DFT results

DFT-PBEsol gives monoclinic Al₃Ta₃N₈ (Pm, #6) an average Ta-site bond length (4 nearest neighbors) of 1.956 Å.